Calculated properties

| compound | space group | case | theory | remark | result |
|---|---|---|---|---|---|
| wurtzite zinc(II) oxide | - | Rh_Zn defect, charge 0, spin 3/2, about C3v symmetry, nucleus: O with 4 Zn at 1.96 to 1.98 Å, 4.99 Å from the atom with the most spin, mean of 3 alike | PBEsol on HSE06 geometries | - | isotropic hyperfine parameter a for ¹⁷O -1.80 MHz; anisotropic ¹⁷O hyperfine coupling constant b (A∥ = a + 2b) -0.26 MHz; e²qQ/h for ¹⁷O 0.22 MHz; spin-up minus spin-down electron count in the atom's Voronoi cell 0.004 electrons |
| m-zirconium oxide | - | Pt_Zr defect, charge +1, spin 1/2, about C1 symmetry, nucleus: Zr with 7 O at 2.03 to 2.38 Å, 2.38 Å from the atom with the most spin | PBEsol on HSE06 geometries | hardly checked against measurements for such a metal; the isotropic part is numerically unsure by about 3 MHz; the isotropic part lacks core polarization | ⁹¹Zr isotropic hyperfine coupling constant 3.91 MHz |
| threefold-coordinated Si atom (O_3≡Si•) near the interface of SiO2 on Si(001) (model 3) | - | 3.6 Å into the amorphous SiO2 from interface 2, total charge 0, reaction: Si-H + NH3 → Si-NH2 + H2 | r²SCAN | one path at one site in one model; the reactants have a lower arrangement; not checked against measurements | forward reaction barrier 1.39 eV |
| reaction Ni(CH3N(CH3)CH2CHN(CH3)CH3)* → Ni* + CH3N(CH3)CH2CHN(CH3)CH3* on Ni/Si-terminated NiSi(010) (axes b < a < c) | - | - | RPBE//rev-vdW-DF2 | - | forward activation barrier from the adsorbed reactant 0.59 eV |
| hexagonal La2O3 | P-3m1 | Sc on La's site, net spin 1 μB at charge +1 and 0 μB at charge 0 | r²SCAN | one charge would lose its carrier to a band | offset ΔQ of the potential energy curve minima for charge states +1 and 0 2.29 amu^½ Å; maximum ionic displacement between the +1 and 0 charge states 0.10 Å |
| freestanding (010)-oriented Hf0.5Zr0.5O2 thin film 6 cation layers thick, cut from the ferroelectric orthorhombic Pca2_1 phase | - | polar axis c, Hf and Zr in alternate planes, 2×1 cell, bare, doped with 1 Si for Hf per 53 Å² cell, dopants in the outermost cation layer | r2SCAN+rVV10 | not checked against measurements | layer-resolved mean bond-vector change on doping, cation layer 1 from the dopant side 0.45 Å; layer-resolved mean bond-vector change on doping, cation layer 2 from the dopant side 0.23 Å; layer-resolved mean bond-vector change on doping, cation layer 3 from the dopant side 0.06 Å; layer-resolved mean bond-vector change on doping, cation layer 4 from the dopant side 0.02 Å; layer-resolved mean bond-vector change on doping, cation layer 5 from the dopant side 0.01 Å; layer-resolved mean bond-vector change on doping, cation layer 6 from the dopant side 0.00 Å |
| tungsten mononitride | Pm-3m | Re_W defect, chemical-potential range limited by precipitation of the pure elements or by vacancies forming spontaneously, without other compounds as competing phases | optB86b-vdW on r2SCAN geometries | not checked against measurements | defect formation energy of dissolved Re, W-rich chemical potentials, bulk Re reference 0.75 eV; defect formation energy of dissolved Re, N-rich chemical potentials, bulk Re reference -0.34 eV |
| indium zinc oxide (amorphous, 1 In per 2 Zn) | - | Zn atom (bonded to 4 O; 3.51 Å from the defect) at interstitial H (charge +1; as a hydroxyl; nearest metals Zn at 2.3 Å, Zn at 2.5 Å, Zn at 2.5 Å, In at 2.6 Å and Zn at 2.7 Å) | r²SCAN | such values missed their lab check; a learned potential made the glass | ⁶⁷Zn quadrupole coupling constant (C_Q) 17.4 MHz; ηQ 0.68 |
| otherwise hydrogen-terminated Si(110) surface | - | band of the bend of SiH bonded to three Si (4 modes per cell) at the reacting site after the step AsH3(g) → AsH2* + H* (at two bonded surface atoms (bare Ge and bare Ge)), computational cell 1.3 nm² in area | rev-vdW-DF2 | not checked against measurements; the product may have lower forms | IR band intensity per simulation cell (electric field along the surface normal) 0.2 km/mol |
| AlAs (F-43m) at a substitutional Zn doping level of 6.8×10²⁰ cm⁻³ (Al-site dopant fraction x = 3.12%) | - | non-SOC calculation, ordered array of neutral impurities, host at its undoped r2SCAN lattice constants | r²SCAN | not checked against measurements | height of the valence-band maximum (VBM) above the Fermi energy 0.132 eV; conduction band minimum relative to the Fermi level 1.893 eV |
| an extra Ir atom in borophosphosilicate glass with three B and two P to 14 Si | - | mean over cells' lowest sites | DD-PBE0 on r2SCAN geometries | not checked against measurements; the glass is a bond-switching model | (3+/2+) charge transition level above the VBM 1.71 eV; (2+/+) charge transition level above the VBM 3.80 eV; (+/0) charge transition level above the VBM 5.16 eV; (0/−) charge transition level above the VBM 6.79 eV |
| hydrogenated amorphous Si network (H12Si108) in which 10% of the atoms are H | - | reaction Si-H + HCl → Si-Cl + H2 of one molecule with one Si-H bond, at one 1.5 Å bond picked as typical, with the attacked Si bonded to H at 1.50, Si at 2.33, Si at 2.35 and Si at 2.48 Å, and the leaving H to 1 Si, at the transition state | r2SCAN+rVV10 | a learned potential made the glass | imaginary frequency ν‡ with the rest of the glass network frozen 233 cm⁻¹; d(Si–H) between the attacked and leaving atoms 1.80 Å; Si(attacked)–Cl(molecule) distance 2.82 Å; distance between the Cl of the molecule and the transferred H 1.93 Å; distance between the leaving H and the transferred H 0.84 Å |
| gas-phase ion-pair formation e⁻ + TiH(NHMe)3 → Ti(NHMe)3⁺ + H⁻ + e⁻ | - | - | CCSD(T)//ωB97X-D3(BJ) | not checked against measurements | 0 K thermochemical limit for the reaction 7.94 eV |
| bare Al(111) | - | Cl atom (in Cl5Si2; bonded to Si; one of 4 alike) of reacted Si2Cl6 (split into Cl5Si2 (on Al) and Cl (on Al)), coverage 0.91 per nm² | r2SCAN on r2SCAN+rVV10 geometries | other products may be lower; a charge-transfer final state, so the main line may lie higher | QTAIM charge of Cl in the presence of the core hole, including the hole's charge -0.05 e; Bader electrons gained by the adsorbate upon core-hole creation (overestimates the charge transfer) 0.59 |
| amorphous Ga-Zn oxide (Ga:Zn = 2:1) | - | O atom (neighbours Ga at 1.86 Å (which has 4 O), Ga at 1.87 Å (4 O), Ga at 1.88 Å (4 O)), defect-free, quenched sample 8 | r²SCAN | not checked against measurements; a learned potential made the glass | initial-state contribution to the O 1s binding energy shift from the average over O atoms in the defect-free film 0.62 eV |
| bcc W Σ7(321)[-111] symmetric tilt GB with N solute | - | interstitial, 1.06 solute atoms/nm² | LAK + Landauer transport | the same calculation in r2SCAN missed its lab check on pure metals' clean boundaries; may not be converged | RA_doped − RA_clean 0.090 fΩ m²; resistance-area product 1.46 fΩ m²; mean electron reflectance 51.5 %; Landauer–Büttiker conductance per unit area 0.3522 ×10¹⁵ S/m² |